First-principles data

| crystal | space group | method | mean nearest-neighbour (NN) distance of iodine for a coordination number of 3 [Å] |
|---|---|---|---|
| monoclinic Y2OI2 | C2/m, #12 | r²SCAN+D3(BJ) | 3.124 |